With r2SCAN meta-GGA, we obtain for Mn3Fe2NiAl6 intermetallic (space group Cmmm) (remark: doubtful) an E_f of -0.33 eV/atom.
Calculations on cesium silver carbide (CsAgC2) (space group P4_2/mmc) with r2SCAN meta-GGA yield an E_f of 0.26 eV/atom.
With DFT-LDA, we obtain for Al5As3O3 (space group Pmm2) an E_f of -1.51 eV/atom.
Calculations on yttrium nickel phosphide (Y2NiP) (space group Amm2) with DFT (PBEsol) yield an E_f of -1.03 eV/atom.
Calculations on RbNaTeBr4Cl2 (space group C2) with r2SCAN meta-GGA yield an E_f of -1.26 eV/atom.
Calculations on BaSrGe (space group F-43m) with DFT-LDA yield an E_f of -0.49 eV/atom.
Calculations on FeCo2InGa3 intermetallic (space group C2/m) with r2SCAN meta-GGA (remark: doubtful) yield an E_f of -0.01 eV/atom.
With DFT-LDA, we obtain for lithium yttrium rhodium antimonide (LiYRhSb) (space group F-43m) an E_f of -0.91 eV/atom.
With r2SCAN meta-GGA, we obtain for cesium rubidium lithium iodide (CsRbLi4I6) (space group C2/m) an E_f of -1.62 eV/atom.
Calculations on TaNbW2BC (space group P1) with SG4 yield an E_f of -0.36 eV/atom.
Calculations on TiTaPdAl3 intermetallic (space group Amm2) with DFT (PBEsol) yield an E_f of -0.47 eV/atom.
With PET-MAD-S 1.6 (machine-learned potential), we obtain for GaAl6Sb3As4 (space group C2/m) an E_f of -0.09 eV/atom.
With DFT (PBEsol), we obtain for RhCu2Al intermetallic (space group I4/mmm) an E_f of -0.33 eV/atom.
With SevenNet-l3i5 (machine-learned potential), we obtain for Ag3SO4F (space group P-43m) an E_f of -0.90 eV/atom.
With PET-OMat-S (machine-learned potential), we obtain for rubidium platinum selenide (Rb2Pt3Se4) (space group Fmmm) an E_f of -0.68 eV/atom.
Calculations on lead oxide (PbO2) (space group I4/m) with r2SCAN meta-GGA yield an E_f of -0.89 eV/atom. Measurements on PbO2 (plattnerite, P42/mnm) find a formation enthalpy of -277.4 kJ/mol (298.15 K).
Calculations on scandium lead tantalum oxide (ScPb2TaO6) (space group Amm2) with rev-vdW-DF2 (remark: doubtful: it includes the strain energy of another functional's geometry) yield an E_f of -2.56 eV/atom.
With PET-MAD-S 1.6 (machine-learned potential), we obtain for ScInGaAl (space group Pmmm) an E_f of -0.43 eV/atom.
With r2SCAN meta-GGA, we obtain for Pt3Ni2Ag intermetallic (space group P4/mmm) (remark: doubtful) an E_f of -0.09 eV/atom.
With DFT-LDA, we obtain for NbV2SiC4 (space group P3m1) (remark: doubtful: it includes the strain energy of another functional's geometry) an E_f of 0.12 eV/atom.
With DFT-LDA, we obtain for Cu2B2SSe3 (space group C2) an E_f of -0.24 eV/atom.
Calculations on InAl6Sb3As4 (space group C2/m) with DFT (PBEsol) yield an E_f of -0.10 eV/atom.
With SCAN+rVV10, we obtain for Zn5S4Te (space group R3m) an E_f of -0.82 eV/atom.
With rMS-RPBEl, we obtain for TaCo3 intermetallic (space group Pmmn) (remark: doubtful: it includes the strain energy of another functional's geometry) an E_f of -0.16 eV/atom.
Calculations on indium aluminum telluride (InAl2Te3) (space group C2/m) with PET-OMAD-S+D3(BJ) (machine-learned potential) yield an E_f of -0.23 eV/atom.
With r2SCAN meta-GGA, we obtain for Zr2N2O (space group I4/mmm) an E_f of -2.36 eV/atom.
Calculations on HfZrNi4Al2 (space group P-6m2) with PET-OMat-S (machine-learned potential) yield an E_f of -0.64 eV/atom.
With SevenNet-l3i5 (machine-learned potential), we obtain for CaAl2SiGeO8 (space group P3) an E_f of -2.72 eV/atom.
Calculations on Rb2HgSiSe4 (space group I-42m) with PET-OMat-S (machine-learned potential) yield an E_f of -0.75 eV/atom.
With SOGGA, we obtain for cadmium mercury telluride (CdHg3Te4) (space group I-42m) an E_f of -0.17 eV/atom.
With MACE-MPA-0 (machine-learned potential), we obtain for InNiSn (space group P4/nmm) an E_f of -0.10 eV/atom.
Calculations on barium cobalt silver carbide (Ba2CoAgC) (space group P4/mmm) with vdW-DF2 yield an E_f of -0.21 eV/atom.